{"compound": "CsFeIO6", "space_group": "#149", "method": "r2SCAN shifted to the HSE06 gap", "n_⊥c (λ = 589 nm)": 1.91, "n (E ∥ c, λ = 589 nm)": 1.90}
{"compound": "Ag4SO4", "space_group": "#121", "method": "r2SCAN", "mean Bader basin volume V_Bader of Ag [Å³]": 20.0, "mean Bader basin volume V_Bader of S [Å³]": 3.6, "mean Bader basin volume V_Bader of O [Å³]": 13.8}
{"compound": "KIn2PuCl6", "space_group": "#5", "method": "r2SCAN+U", "magnetization M [μB/atom]": 0.50}
{"compound": "Mg2RhBi", "space_group": "#123", "method": "r2SCAN", "reflectivity at 450 nm [%]": 60, "reflectivity at 550 nm [%]": 64, "reflectivity at 633 nm [%]": 71, "reflectivity at 650 nm [%]": 73}
{"compound": "KLiWBr6", "space_group": "P-31c", "method": "r2SCAN+U+rVV10", "3p-projected electron count per K site in the occupied bands": 6.0, "band center ε_3p − E_VBM of occupied K states [eV]": -12.47, "5d-projected electron count per W site in the occupied bands": 4.3, "4p-projected electron count per Br site in the occupied bands": 5.5, "band center ε_4p − E_VBM of occupied Br states [eV]": -2.02}
{"compound": "Cu5Zn3", "space_group": "Cmmm", "method": "r2SCAN", "second-order elastic constant C11 [GPa]": 150, "second-order elastic constant C12 [GPa]": 133, "second-order elastic constant C13 [GPa]": 136, "second-order elastic constant C22 [GPa]": 167, "second-order elastic constant C23 [GPa]": 121, "second-order elastic constant C33 [GPa]": 167}
{"compound": "ZnIn12Bi3", "space_group": "#123", "method": "r2SCAN", "unscreened Drude ħω_p [eV]": 6.12, "lowest bare plasma energy over all polarisations [eV]": 6.07, "lowest plasmon energy [eV]": 11.13, "−ε_1/ε_2 at 633 nm": 1.3, "solar absorptance α_s (opaque) [%]": 16, "daylight transmittance of a 10 nm film [%]": 13}
{"compound": "Ge2VO6", "space_group": "#15", "method": "r2SCAN+U", "J_s [T]": 0.10}
{"compound": "Ni4InSb12", "space_group": "#204", "method": "r2SCAN", "density of states at the Fermi level with spin-orbit coupling [per eV per atom]": 0.54}
{"compound": "Er3Pd8Sb4", "space_group": "#225", "method": "r2SCAN", "density of states at the Fermi level with spin-orbit coupling [per eV per atom]": 0.54}
{"compound": "KMnMo2O8", "space_group": "P-1", "method": "r2SCAN+U shifted to the HSE06 gap", "direct absorption onset at α = 1 μm⁻¹ [eV]": 3.28, "computed absorption onset relative to the band gap [eV]": 0.10, "direct absorption onset at α = 10 μm⁻¹ [eV]": 4.62, "589 nm absorption coefficient due to k-conserving transitions [per μm]": 0.00, "limiting efficiency of a 0.5-micrometre-thick solar cell based on the direct absorption spectrum [%]": 1.3}
{"compound": "Ba6Ru2ON6", "space_group": "#148", "method": "r2SCAN", "electron population outside the atomic regions per formula unit": 0.13}
{"compound": "Mg2TiSn", "space_group": "P4/mmm", "system": "119Sn Mössbauer spectrum", "method": "r2SCAN", "δ_IS (Sn, rel. to CaSnO3 or SnO2) [mm/s]": 1.70, "Mössbauer quadrupole splitting of tin [mm/s]": -0.61, "main component V_zz of the EFG tensor at Sn [×10²¹ V/m²]": 7.35, "η_Q(Sn)": 0.18}
{"compound": "CaZn2Ga3", "space_group": "P6/mmm", "method": "r2SCAN", "reflectance dip wavelength [nm]": 530, "reflectance R(λ_dip) [%]": 63}
{"compound": "TaFe2Rh", "space_group": "#123", "method": "r2SCAN", "absolute local spin moment on Ta including SOC [Bohr magnetons]": 0.51, "absolute local spin moment on Fe including SOC [Bohr magnetons]": 2.39, "spin contribution to the total magnetic moment with SOC [μB per formula unit]": 3.88}
{"compound": "Ca2Pd4As3", "space_group": "#119", "method": "r2SCAN", "CIE L*": 73, "CIELAB a*": 5, "CIE b*": 3, "CIELAB chroma C*": 6}
{"compound": "Ba3Ag2S4", "space_group": "#12", "method": "r2SCAN+rVV10", "mean Bader basin volume V_Bader of Ag [Å³]": 20.2, "mean Bader basin volume V_Bader of Ba [Å³]": 26.1, "mean Bader basin volume V_Bader of S [Å³]": 29.3}
{"compound": "Ta4Pd3Se12", "space_group": "C2/m", "method": "r2SCAN+rVV10", "closest Pd–Se contact distance [angstrom]": 2.44, "closest Ta–Se contact distance [angstrom]": 2.51}
{"compound": "K3NdAc2Se6", "space_group": "C2/m", "method": "HSE06", "remark": "4f levels left out", "computed bandgap energy [eV]": 3.04}
{"compound": "KBeCrTe3", "space_group": "#63", "method": "r2SCAN+rVV10", "3d-projected local density of states at the Fermi level per eV per chromium atom": 0.26, "5s-projected local density of states at the Fermi level per eV per tellurium atom": 0.004, "5p-projected local density of states at the Fermi level per eV per tellurium atom": 0.17}
{"compound": "SrCaNiWO6", "space_group": "Pc", "method": "r2SCAN+U", "main component V_zz of the EFG tensor at W [×10²¹ V/m²]": -2.35, "η_Q(W)": 0.79}
{"compound": "C22H17P", "space_group": "P21", "method": "r2SCAN+rVV10", "main component V_zz of the EFG tensor at P [×10²¹ V/m²]": -11.4, "η_Q(P)": 0.06}
{"compound": "MgPt2Si2", "space_group": "C2/m", "method": "r2SCAN", "bulk elastic modulus [GPa]": 147}
{"compound": "C9H10N2S", "space_group": "#2", "method": "r2SCAN+rVV10", "bulk elastic modulus [GPa]": 14}